First-principles data

Q: What does r²SCAN+SOC give for HgZnSeTe (Pmn21)?
A: The volume is 28 Å³/atom.